Simulation summary

orthorhombic AlPd4Ti3 (Pmma, no. 51), neutral v_Ti (site 3 of 3), 32-atom cell, from the pure elements by r²SCAN+rVV10 (remark: doubtful: it includes the strain energy of another functional's geometry) -> defect formation energy 1.42 eV
monoclinic Bi2AgO3F(010) surface (P21/m, no. 11), 3.5 Å film by HSE -> surface energy 0.21 J/m²
Ta2Pt (I4/mcm) by r²SCAN -> density of states within about 0.2 eV of the Fermi level 0.628 states/eV per atom
Nb2HfSe6, Sb_Nb in a sheet, 1 in 6 by GGA-PBEsol -> work function 5.25 eV